crystal  symmetry  method  result
gamma-TeO2  P212121  HSE06+BSE  median ħω of optical transitions 6.204 eV
Sn2Si5C6Ge  R3m, #160  GGA-PBEsol  atomic volume 13.0 Å³ per atom